Compound	Symmetry	System	Theory	Remark	Result
HZO	Pc	defect pair of a Sc substitutional on Hf and a La substitutional on Zr (Sc_{Hf}–La_{Zr}), polar orthorhombic phase, Hf and Zr in alternate (001) planes, charge -1, spin 1/2, about C1 symmetry, nucleus: Zr with 7 O at 2.03 to 2.28 Å, 2.09 Å from the atom with the most spin	r²SCAN on HSE06 geometries	this charge is never the stable one	quadrupole coupling eQVzz/h of ⁹¹Zr 38.2 MHz; net spin on the atom (in its Voronoi cell) -0.015 electrons
CH4/amorphous Al2O3 adsorption system with a bare substrate	-	not dissociated, surface concentration 0.90E14 cm-2	r²SCAN+rVV10	not checked against measurements; one small patch, and a learned potential made the glass	adsorption energy (negative if bound) -0.28 eV
H elimination from adsorbed AlH(CH3)2 to adsorbed Al(CH3)2 on Al-terminated RuAl(100) carrying 2.5 EtCp/nm²	-	lateral cell area: 1.61 nm²	harmonic transition-state theory on RPBE//rev-vdW-DF2	the layer rearranges into a higher form than its reference, and a lower one may exist; the search may have missed a lower arrangement of the layer; the reactant is unbound in this method, so this means little	log10 of the forward rate constant in s⁻¹ (200 °C) -3.2; log10 of the forward rate constant in s⁻¹ (300 °C) -0.3; log10 of the forward rate constant in s⁻¹ (400 °C) 1.8
bare monoclinic HfO2(-111)	-	C atom (in C2H6ClSi; bonded to 3 H and Si; one of 2 alike) of reacted SiMe2Cl2 (split into C2H6ClSi (on Hf and O) and Cl (on Hf)), coverage 0.76 per nm²	r²SCAN ΔSCF on r²SCAN+rVV10 geometries	its lab check passed, but had no case like this; other products may be lower	core-level C 1s binding energy (from the vacuum level of the adsorbate-free surface, calibrated to one measured line) 289.77 eV
amorphous In-Ga mixed oxide with a molar In-to-Ga ratio of 1:2	-	O atom (bonded to 3 In; 3.36 Å from the defect) at an O vacancy holding one H (charge +1; as H on metal; the missing O was bonded to 1 In and 2 Ga; nearest metals Ga at 1.7 Å, In at 2.0 Å, Ga at 2.6 Å, Ga at 3.3 Å and In at 3.4 Å)	r2SCAN	such values missed their lab check; a learned potential made the glass	quadrupole coupling C_Q of ¹⁷O 4.92 MHz; field-gradient asymmetry η 0.79
h-boron nitride	P6_3/mmc	defect pair of a Mg substitutional on B and a Mg substitutional on B (Mg_{B}–Mg_{B}), at the measured lattice, charge -1, spin 1/2, about C1 symmetry, nucleus: B with 3 N at 1.38 to 1.46 Å, 1.38 Å from the atom with the most spin	HSE06	this charge is never the stable one; in a test radical the isotropic part was over 25% off the all-electron value	principal ¹¹B hyperfine value (smallest in size) -17.9 MHz; principal ¹¹B hyperfine value (middle in size) -30.1 MHz; principal ¹¹B hyperfine value (largest in size) -35.6 MHz; core-polarization part of the isotropic ¹¹B hyperfine coupling 3.29 MHz
reactant complex (RC) for IrCl(CO)3 + (CH3)2NNH2 → Ir(CH3N(CH3)NH)(CO)3 + HCl (protolysis, gas phase)	-	singlet state	ωB97X-D3(BJ)	-	entropy at 298 K and 1 bar relative to the separated reactants -180.4 J/(mol K); total Hirshfeld charge on the first reactant's atoms -0.13 e
bilayer of GaSe-type Ga2SeTe (Se-Ga-Ga-Te from the bottom) in AbbA BaaB stacking	-	stacking written from the bottom layer up, anion sites capitalized	rev-vdW-DF2 with spin-orbit coupling	not checked against measurements	valence band maximum relative to the vacuum above (at Γ) -4.677 eV; share of the valence band maximum on layer 1 from the bottom 100 %; share of the valence band maximum on layer 2 from the bottom 0.00 %; conduction band minimum relative to the vacuum above (at Γ) -4.142 eV; share of the conduction band minimum on layer 1 from the bottom 24 %; share of the conduction band minimum on layer 2 from the bottom 76 %
an O vacancy with added H near the interface of Hf0.5Zr0.5O2/SiO2 on Si(001)	-	0.1 Å into the amorphous Hf0.5Zr0.5O2 from interface 2, the first interface of SiO2 with Hf0.5Zr0.5O2	HISS	one site in one model; the defect moves or rebonds away from this site; includes a wider rearrangement of the stack; a lower structure may be missing; the passivant doesn't stay bonded at the defect; its depth differs with its charge; not checked against measurements	passivation reaction energy (negative if exothermic) exchanging atoms with H2 molecules (Fermi level at mid-gap of Si) 0.32 eV
one adsorbed Cr atom on an Al(110) substrate	-	-	PBEsol	the same calculation in r2SCAN+rVV10 missed its lab check on barriers; the adatom is metastable, as it's lower once it enters or rearranges the surface	hopping diffusion barrier in the easiest direction 0.454 eV; hopping diffusion barrier in the second easiest direction 1.450 eV; barrier for exchange with a surface atom 0.242 eV
nitrogen-vacancy–hydrogen complex near the interface of Si3N4-capped polar GaN	-	GaN(0001)/a-Si3N4, Ga face, interface 1, distance 5.1 Å into a-Si3N4	HSE06	one site in one model; the passivant doesn't stay bonded at the defect; its rebonding leaves an atom further out short of a bond; its depth differs with its charge	net spin moment (charge state +2) 0.00 μB; length of the H atom's shortest bond, to N (charge state +2) 1.019 Å; intrinsic atomic orbital (IAO) charge of the H atom (charge state +2) 0.31 e
amorphous mixed oxide of indium, gallium and zinc in the atomic proportions 2:1:3	-	O atom (neighbours Zn at 1.85 Å (which has 3 O), Zn at 1.93 Å (4 O), In at 2.07 Å (5 O); 3.37 Å from the defect) at an O vacancy (charge +2; the missing O was bonded to 1 Ga and 3 Zn; nearest metals Zn at 2.3 Å, Zn at 2.4 Å, Zn at 2.6 Å, Ga at 3.0 Å and Zn at 3.4 Å), 1 eV broadening, energies calibrated against the measured ZnO peak	LAK with a full core hole on r²SCAN geometries	not checked against measurements; a learned potential made the glass	peak cross-section of the O K-edge absorption (1st of 4 peaks) 0.89 Mb; peak cross-section of the O K-edge absorption (2nd of 4 peaks) 0.91 Mb; peak cross-section of the O K-edge absorption (3rd of 4 peaks) 0.72 Mb; peak cross-section of the O K-edge absorption (4th of 4 peaks) 0.51 Mb
InAl3As4	P-43m	Au substitutional on Al (Au_{Al}), ordered alloy	r2SCAN	the spin is unsure	unpaired electrons (charge -1) 1; unpaired electrons (charge -2) 0.0; local moment on the Au atom (charge -1, in its PAW sphere) 0.18 μB
clean rhenium (0001) surface	-	ordered monolayer of the amine C6H7N (R-NH2 → RNH2*, R = phenyl), surface density 5.08 molecules per nm², 2 in each cell	BEEF-vdW on rev-vdW-DF2 geometries	this kind of calculation missed its lab check; such changes were mostly too negative; not every molecule is bonded to the surface	change in work function on coating -1.82 eV
antipolar orthorhombic (Pbca) ZrO2 with La on 12.5% of the cation sites and compensating vacancies on 3.12% of the O sites	-	clamped to the polar phase's (111) plane at +2% biaxial strain, in its own lowest orientation, one quasi-random Zr28La4O62 cell	r²SCAN+rVV10	-	volume per cation site 35.76 Å³; mean in-plane stress (positive if tensile) 5.5 GPa
amorphous In-Ga oxide (In:Ga = 2:1)	-	In atom (bonded to 6 O; 3.34 Å from the defect) at an O vacancy (charge 0; the missing O was bonded to 3 In; nearest metals In at 1.6 Å, In at 1.9 Å, In at 2.3 Å, In at 3.3 Å and In at 3.5 Å)	r2SCAN	such values missed their lab check, which had only other elements; a learned potential made the glass	quadrupole coupling C_Q of ¹¹⁵In 220 MHz; field-gradient asymmetry η 0.64